DFT results

Calculations on K8PaO6 in R-3 with r2SCAN+rVV10 yield a colour CIELAB (L*) of 32, a colour CIELAB (a*) of 6, a colour CIELAB (b*) of -18 and a colour CIELAB (C*) of 19.
With DFT (r2SCAN), we obtain for WFe2Be in Fm-3m a colour CIELAB (L*) of 78, a colour CIELAB (a*) of 0.00, a colour CIELAB (b*) of 2 and a colour CIELAB (C*) of 2.
With DFT (r2SCAN), we obtain for SrPdCuZn in R3m a colour CIELAB (L*) of 79, a colour CIELAB (a*) of 3, a colour CIELAB (b*) of 4 and a colour CIELAB (C*) of 5.
Calculations on TlCuSbSe3 in P21/m with r2SCAN+rVV10 yield a colour CIELAB (L*) of 70, a colour CIELAB (a*) of 1, a colour CIELAB (b*) of -4 and a colour CIELAB (C*) of 4.
With DFT (r2SCAN), we obtain for MgPt2Ga in I4/mmm a colour CIELAB (L*) of 77, a colour CIELAB (a*) of 9, a colour CIELAB (b*) of 4 and a colour CIELAB (C*) of 10.
With DFT (r2SCAN), we obtain for ScNiPdIn in F-43m a colour CIELAB (L*) of 74, a colour CIELAB (a*) of 0.00, a colour CIELAB (b*) of 7 and a colour CIELAB (C*) of 7.
Calculations on Ca2Pd4GeP3 in P-4m2 with DFT (r2SCAN) yield a colour CIELAB (L*) of 81, a colour CIELAB (a*) of -4, a colour CIELAB (b*) of 22 and a colour CIELAB (C*) of 22.
Calculations on Cu6Zn2Al in C2/m with DFT (r2SCAN) yield a colour CIELAB (L*) of 83, a colour CIELAB (a*) of 13, a colour CIELAB (b*) of 7 and a colour CIELAB (C*) of 15.
With DFT (r2SCAN), we obtain for Ta3WMo in C2/m a colour CIELAB (L*) of 79, a colour CIELAB (a*) of 0.00, a colour CIELAB (b*) of 3 and a colour CIELAB (C*) of 3.
With DFT (r2SCAN), we obtain for VMnFe in P3m1 a colour CIELAB (L*) of 79, a colour CIELAB (a*) of 2, a colour CIELAB (b*) of 1 and a colour CIELAB (C*) of 3.
Calculations on La6BiP2Te3 in C2/m with r2SCAN+rVV10 yield a colour CIELAB (L*) of 59, a colour CIELAB (a*) of -1, a colour CIELAB (b*) of -6 and a colour CIELAB (C*) of 6.
With DFT (r2SCAN), we obtain for Ti2FeGa in P4/mmm a colour CIELAB (L*) of 77, a colour CIELAB (a*) of 0.00, a colour CIELAB (b*) of 1 and a colour CIELAB (C*) of 1.
Calculations on CaOs2P2 in I4/mmm with DFT (r2SCAN) yield a colour CIELAB (L*) of 70, a colour CIELAB (a*) of -8, a colour CIELAB (b*) of 1 and a colour CIELAB (C*) of 9.
With DFT (r2SCAN), we obtain for Ca2AgAu2 in Immm a colour CIELAB (L*) of 84, a colour CIELAB (a*) of 1, a colour CIELAB (b*) of 9 and a colour CIELAB (C*) of 9.
With DFT (r2SCAN), we obtain for InAl in P21/m a colour CIELAB (L*) of 97, a colour CIELAB (a*) of 0.00, a colour CIELAB (b*) of -1 and a colour CIELAB (C*) of 1.
With DFT (r2SCAN), we obtain for IrPdZnSn in I-4m2 a colour CIELAB (L*) of 75, a colour CIELAB (a*) of 0.00, a colour CIELAB (b*) of 5 and a colour CIELAB (C*) of 5.